Simulation summary

compound, symmetry, case, functional, remark, result
Al7BN8, Cm, "Hf_Al, ordered-alloy cell, site 4b, N coordination number 4, mean interatomic distance to these N atoms 1.90 Å", G₀W₀@r2SCAN + r2SCAN relaxation energies, "a lower state may be missing; spin-orbit coupling matters here, and is left out; less sure for a partly filled d or f shell; the host's gap may be too narrow; not converged with the cell's size; not checked against measurements", transition level above valence band (+1/0) 4.24 eV; transition level above valence band (0/-1) 4.46 eV
Al(C2H5)Cl(ads) → Al(C2H5)(ads) + Cl(ads) on CoAl(110) with mixed Al/Co termination, -, -, rev-vdW-DF2, this method missed its lab check, activation barrier from the adsorbed reactant 0.12 eV